First-principles data

HfMoGe (Pnma), +0.5% strain applied along the [010] axis by DFT (r2SCAN) -> longest Hf–neighbour distance in the first coordination sphere 3.135 Å, average lateral strain -0.172 %